HSE predicts that the (010) facet of Y7Pd2Se2 (space group Imm2) (7.6 Å slab) (remark: doubtful: it includes the strain energy of another functional's geometry) has a surface energy σ of 1.4 J m-2.

rVV10 predicts that the (010) surface of SrInSn4 (space group Immm) (14.0 Å film) (remark: doubtful: it includes the strain energy of another functional's geometry) has a surface energy σ of 0.7 J m-2.

HISS gives the (10-11) surface of Mn3Ga4 (space group R-3m) (7.1 Å film) (remark: doubtful: it includes the strain energy of another functional's geometry) a surface energy σ of 0.5 J m-2.

vdW-DF-C09 gives the (110) facet of Hf3ZnO (space group Cmcm) (6.4 Å slab) (remark: doubtful: it includes the strain energy of another functional's geometry) a surface energy σ of 2.5 J m-2.